Simulation summary

One N2 molecule in non-crystalline LaAlO₃ (transition-state structure in one cell's limiting constriction, whose centre lies 1.44 Å from the nearest atom of the undistorted network, shortest contact 2.56 Å from guest N to host O) was studied in r²SCAN+rVV10 (remark: a learned potential made the glass; bonds of the glass change; what the saddle joins is unconfirmed; the barrier is only a lower bound for its path; a lower path may be missing; the top is approximate, as no saddle converged), where its molecular Bader charge equals -0.16 e, its intramolecular bond distance equals 1.121 angstrom, its max. atomic displ. (host atoms) equals 1.74 angstrom, its E_strain (glass) equals 2.31 eV and its residual strain energy after gas removal equals 0.80 eV.
Within r²SCAN+rVV10, one NH3 molecule in x = 1.75 composition of a-SiOₓ modeled by Si₄₀O₇₀ (at one cell's bottleneck, in a ring of 8 Si and 8 O atoms, centred 2.12 Å from the nearest atom of the undisturbed glass, closest contact H to O 2.26 Å, at the transition state) (remark: the glass is a bond-switching model) is found to have a molecular Bader charge of 0.03 e, a maximum intramolecular bond distance of 1.016 angstrom, a max. atomic displ. (host atoms) of 0.59 angstrom and an E_strain (glass) of 0.63 eV.
One H2O molecule in non-crystalline SnO₂ (site of lowest insertion energy in one supercell, nearest atom of the unperturbed glass 2.27 Å from its center, tightest contact H–O 1.40 Å, thermal motion neglected) was studied in r²SCAN+rVV10 (remark: a learned potential made the glass; for the intact gas, which may also react with the glass), where its molecular Bader charge equals 0.00 e, its maximum intramolecular bond distance equals 1.060 angstrom, its max. atomic displ. (host atoms) equals 0.27 angstrom and its E_strain (glass) equals 0.81 eV.
Within r²SCAN+rVV10, one HCl molecule in amorphous TiSi2O6 (at one cell's lowest site, centred 2.96 Å from the nearest atom of the undisturbed glass, closest contact H to O 2.02 Å, at rest) (remark: a learned potential made the glass; for the intact gas, which may also react with the glass) is found to have a molecular Bader charge of 0.00 e, an intramolecular bond distance of 1.289 angstrom, a max. atomic displ. (host atoms) of 0.07 angstrom and an E_strain (glass) of 0.02 eV.
Within r²SCAN+rVV10, one HF molecule in non-crystalline GeS₂ (site of lowest insertion energy in one supercell, nearest atom of the unperturbed glass 2.52 Å from its center, tightest contact H–S 1.92 Å, thermal motion neglected) (remark: a learned potential made the glass) is found to have a molecular Bader charge of -0.11 e, an intramolecular bond distance of 0.993 angstrom, a max. atomic displ. (host atoms) of 0.36 angstrom and an E_strain (glass) of 0.08 eV.
Within r²SCAN+rVV10, one HF molecule in x = 1.5 composition of a-SiOₓ modeled by Si₄₄O₆₆ (at one cell's bottleneck, in a ring of 14 Si and 12 O atoms, centred 3.04 Å from the nearest atom of the undisturbed glass, closest contact H to O 2.68 Å, at the transition state) (remark: the glass is a bond-switching model; a lower path may be missing) is found to have a molecular Bader charge of -0.01 e, an intramolecular bond distance of 0.932 angstrom, a max. atomic displ. (host atoms) of 0.05 angstrom and an E_strain (glass) of 0.02 eV.
Within r²SCAN+rVV10, one H2O molecule in amorphous Y2Si2O7 (at one cell's bottleneck, centred 1.81 Å from the nearest atom of the undisturbed glass, closest contact H to O 1.35 Å, at the transition state) (remark: a learned potential made the glass; bonds of the glass change; for the intact gas, which may also react with the glass; the gas reacts beyond the saddle; a lower path may be missing) is found to have a molecular Bader charge of -0.15 e, a maximum intramolecular bond distance of 1.069 angstrom, a max. atomic displ. (host atoms) of 0.51 angstrom and an E_strain (glass) of 2.61 eV.
Within r²SCAN+rVV10, one N2 molecule in non-crystalline ZrSiO₄ (site of lowest insertion energy in one supercell, nearest atom of the unperturbed glass 2.61 Å from its center, tightest contact N–O 2.65 Å, thermal motion neglected) (remark: a learned potential made the glass) is found to have a molecular Bader charge of -0.01 e, an intramolecular bond distance of 1.112 angstrom, a max. atomic displ. (host atoms) of 0.21 angstrom and an E_strain (glass) of 0.06 eV.